Simulation summary

We ran r2SCAN, Reuss's bound at 300 K on rhombohedral lutetium scandate [#148] and found that its Reuss bulk modulus at 300 K by r2SCAN is 168.5 GPa.